{"compound": "the aqueous cleavage of the Si-N bond of Si(NH2)3-NHSiH3 (a cluster model of silicon nitride) by HCl", "system": "3 further explicit waters, etchant at 1 mol/L, its parts already together, associative path", "method": "ωB97M-V/SMD//B3LYP-D4", "remark": "this method missed its lab check; probably overstates the barrier, as another protonated group would leave first; ωB97M-V's Si-N barriers are far below those from measured etch rates", "gas-phase electronic part of the Gibbs energy barrier at 25 °C [kJ/mol]": 105.6, "continuum solvation part of the Gibbs energy barrier at 25 °C [kJ/mol]": 59.7, "zero-point part of the Gibbs energy barrier at 25 °C [kJ/mol]": -23.5, "thermal enthalpy part of the Gibbs energy barrier at 25 °C [kJ/mol]": 4.4, "entropic (-TΔS) part of the Gibbs energy barrier at 25 °C [kJ/mol]": -10.3}
{"compound": "aqueous oxidation of the Si-H bond of Si-H at a corner of a ten-atom cage cut from silicon and capped with H, as on a (111) face (a cluster model of silicon) by HO2⁻", "system": "3 further explicit waters, etchant at 1 mol/L, multistep oxidation", "method": "ωB97M-V/SMD//B3LYP-D4", "remark": "this method missed its lab check; probably too high, as this functional overestimates saddles with a long O-O bond", "gas-phase electronic part of the Gibbs energy barrier at 25 °C [kJ/mol]": -55.8, "continuum solvation part of the Gibbs energy barrier at 25 °C [kJ/mol]": 92.8, "zero-point part of the Gibbs energy barrier at 25 °C [kJ/mol]": -1.8, "thermal enthalpy part of the Gibbs energy barrier at 25 °C [kJ/mol]": 3.8, "entropic (-TΔS) part of the Gibbs energy barrier at 25 °C [kJ/mol]": 47.9}
{"compound": "Si-N bond-breaking reaction in wet etching of silicon nitride by aqueous HF plus H3O⁺ (cluster model Si(NHSiH3)2(NH2)-NHSiH3)", "system": "3 further explicit waters, etchant at 1 mol/L, its parts already together, associative path", "method": "ωB97M-V/SMD//B3LYP-D4", "remark": "this method missed its lab check; probably overstates the barrier, as another protonated group would leave first; ωB97M-V's Si-N barriers are far below those from measured etch rates", "gas-phase electronic part of the Gibbs energy barrier at 25 °C [kJ/mol]": 9.3, "continuum solvation part of the Gibbs energy barrier at 25 °C [kJ/mol]": 31.3, "zero-point part of the Gibbs energy barrier at 25 °C [kJ/mol]": -7.0, "thermal enthalpy part of the Gibbs energy barrier at 25 °C [kJ/mol]": 1.4, "entropic (-TΔS) part of the Gibbs energy barrier at 25 °C [kJ/mol]": -4.1}
{"compound": "oxidation by aqueous H2O2 of the Si-Si bond at a (100)-like SiH2-Si edge site of the H-terminated Si10 cage model of silicon", "system": "3 further explicit waters, etchant at 1 mol/L, multistep oxidation", "method": "ωB97M-V/SMD//B3LYP-D4", "remark": "this method missed its lab check; a lower path may exist", "gas-phase electronic part of the Gibbs energy barrier at 25 °C [kJ/mol]": 65.0, "continuum solvation part of the Gibbs energy barrier at 25 °C [kJ/mol]": 10.4, "zero-point part of the Gibbs energy barrier at 25 °C [kJ/mol]": -1.3, "thermal enthalpy part of the Gibbs energy barrier at 25 °C [kJ/mol]": 0.2, "entropic (-TΔS) part of the Gibbs energy barrier at 25 °C [kJ/mol]": 54.9}
{"compound": "rupture of the Si–O bond of Si(OH)2F-OSi(OH)3 (a molecular model of SiO2) on water attack assisted by 1,2-diaminoethane in aqueous medium", "system": "3 further explicit waters, etchant at 1 mol/L, associative path", "method": "ωB97M-V/SMD//B3LYP-D4", "remark": "this method missed its lab check", "gas-phase electronic part of the Gibbs energy barrier at 25 °C [kJ/mol]": -78.1, "continuum solvation part of the Gibbs energy barrier at 25 °C [kJ/mol]": 113.5, "zero-point part of the Gibbs energy barrier at 25 °C [kJ/mol]": -1.8, "thermal enthalpy part of the Gibbs energy barrier at 25 °C [kJ/mol]": -1.0, "entropic (-TΔS) part of the Gibbs energy barrier at 25 °C [kJ/mol]": 4.9}
{"compound": "neutral Si–N hydrolysis of Si(NH2)2F-NHSiH3 (Si3N4 cluster model) in water", "system": "2 further explicit waters, in pure water, associative path", "method": "ωB97M-V/SMD//B3LYP-D4", "remark": "this method missed its lab check; ωB97M-V's Si-N barriers are far below those from measured etch rates", "gas-phase electronic part of the Gibbs energy barrier at 25 °C [kJ/mol]": -2.9, "continuum solvation part of the Gibbs energy barrier at 25 °C [kJ/mol]": 13.2, "zero-point part of the Gibbs energy barrier at 25 °C [kJ/mol]": 3.3, "thermal enthalpy part of the Gibbs energy barrier at 25 °C [kJ/mol]": -10.2, "entropic (-TΔS) part of the Gibbs energy barrier at 25 °C [kJ/mol]": 64.1}
{"compound": "aqueous cleavage of the Si-O bond of Si(CH2NH2)(OH)2-OSiH3 (a cluster model of a low-k film or a silane's monolayer) by HF", "system": "3 further explicit waters, etchant at 1 mol/L, associative path", "method": "ωB97M-V/SMD//B3LYP-D4", "remark": "this method missed its lab check", "gas-phase electronic part of the Gibbs energy barrier at 25 °C [kJ/mol]": 22.8, "continuum solvation part of the Gibbs energy barrier at 25 °C [kJ/mol]": 15.9, "zero-point part of the Gibbs energy barrier at 25 °C [kJ/mol]": 1.8, "thermal enthalpy part of the Gibbs energy barrier at 25 °C [kJ/mol]": -3.1, "entropic (-TΔS) part of the Gibbs energy barrier at 25 °C [kJ/mol]": 10.1}
{"compound": "oxidation of the Si–Ge bond in the SiGe cluster model SiH(OH)2-GeH3 by H2O2 in aqueous solution", "system": "3 further explicit waters, etchant at 1 mol/L, multistep oxidation", "method": "ωB97M-V/SMD//B3LYP-D4", "remark": "this method missed its lab check; ωB97M-V's barriers for Ge and SiGe are far above those from measured etch rates", "gas-phase electronic part of the Gibbs energy barrier at 25 °C [kJ/mol]": -16.6, "continuum solvation part of the Gibbs energy barrier at 25 °C [kJ/mol]": 51.9, "zero-point part of the Gibbs energy barrier at 25 °C [kJ/mol]": 4.0, "thermal enthalpy part of the Gibbs energy barrier at 25 °C [kJ/mol]": -3.4, "entropic (-TΔS) part of the Gibbs energy barrier at 25 °C [kJ/mol]": 59.1}